First-principles data

Compound, Symmetry, Functional, Remark, Result
tetragonal intermetallic Co8Al7, P4/m, r2SCAN meta-GGA, -, largest atomic moment 2.25 μB; magnetisation 0.23 T; size of the spin polarisation at Fermi level 70 %; lead of parallel spins over the best other order 11 meV per magnetic atom
monoclinic iron silver boride (Fe2Ag3B), P2_1/m, r2SCAN meta-GGA, the magnetic order is undecided, largest atomic moment 2.61 μB; magnetisation 0.00 T; size of the spin polarisation at Fermi level 0.00 %; lead of parallel spins over the best other order -2 meV per magnetic atom
MnHfO3, R-3, r2SCAN+U+rVV10, -, largest atomic moment 4.21 μB; magnetisation 0.00 T; lead of parallel spins over the best other order -12 meV per magnetic atom
cubic intermetallic Fe2Pt6Be, Fm-3m, r2SCAN meta-GGA, -, largest atomic moment 3.68 μB; magnetisation 0.00 T; size of the spin polarisation at Fermi level 0.00 %; lead of parallel spins over the best other order -95 meV per magnetic atom
TiMnOs2, Fm-3m, r2SCAN meta-GGA, the magnetic order is undecided, largest atomic moment 3.34 μB; magnetisation 0.66 T; size of the spin polarisation at Fermi level 74 %; lead of parallel spins over the best other order 1 meV per magnetic atom
hexagonal calcium tungsten nitride (CaW3N6), P6_3/mcm, r2SCAN meta-GGA, the magnetic order is undecided, largest atomic moment 0.11 μB; magnetisation 0.13 T; size of the spin polarisation at Fermi level 36 %; lead of parallel spins over the best other order 2 meV per magnetic atom
tetragonal barium neodymium cadmium hydride (Ba2Nd2Cd2H), I-4, r2SCAN+rVV10, 4f moments left out; the magnetic order is undecided, largest atomic moment 0.06 μB; magnetisation 0.06 T; size of the spin polarisation at Fermi level 21 %
TiNi14Si, Amm2, r2SCAN meta-GGA, the magnetic order is undecided, largest atomic moment 0.79 μB; magnetisation 0.00 T; size of the spin polarisation at Fermi level 0.00 %; lead of parallel spins over the best other order -1 meV per magnetic atom
monoclinic intermetallic Mn9Al, P2_1, r2SCAN meta-GGA, the magnetic order is undecided, largest atomic moment 3.80 μB; magnetisation 0.00 T; size of the spin polarisation at Fermi level 0.00 %; lead of parallel spins over the best other order -278 meV per magnetic atom
monoclinic vanadium molybdenum sulfide (VMo2S4), C2/m, r2SCAN meta-GGA, -, largest atomic moment 2.12 μB; magnetisation 0.00 T; lead of parallel spins over the best other order -177 meV per magnetic atom
hexagonal erbium niobium selenide (ErNb4Se8), P6_3/mmc, r2SCAN+rVV10, 4f moments left out, largest atomic moment 0.20 μB; magnetisation 0.00 T; size of the spin polarisation at Fermi level 0.00 %; lead of parallel spins over the best other order -3 meV per magnetic atom
MnTi3GeO10, C2/m, r2SCAN+U, -, largest atomic moment 2.60 μB; magnetisation 0.00 T; lead of parallel spins over the best other order -14 meV per magnetic atom
monoclinic strontium lanthanum vanadium oxide (Sr2LaV2O7), C2/m, r2SCAN meta-GGA, -, largest atomic moment 1.11 μB; magnetisation 0.00 T; lead of parallel spins over the best other order -52 meV per magnetic atom
La17GdO24Cl6, P1, r2SCAN meta-GGA, the magnetic order is undecided, largest atomic moment 6.82 μB; magnetisation 0.08 T; lead of parallel spins over the best other order 0.0 meV per magnetic atom
cubic barium scandium tungsten oxide (Ba2ScWO6), Fm-3m, r2SCAN meta-GGA, the magnetic order is undecided, largest atomic moment 0.20 μB; magnetisation 0.00 T; size of the spin polarisation at Fermi level 0.00 %; lead of parallel spins over the best other order -6 meV per magnetic atom
Eu2Hf7N11, C2/m, r2SCAN meta-GGA, the magnetic order is undecided, largest atomic moment 6.26 μB; magnetisation 0.58 T; size of the spin polarisation at Fermi level 94 %; lead of parallel spins over the best other order 0.0 meV per magnetic atom